Calculated properties

monoclinic lanthanum holmium sulfide LaHo3S6 (P2_1/m, monoclinic) was studied in r²SCAN, where its largest ωLO among the polar modes equals 347 1/cm.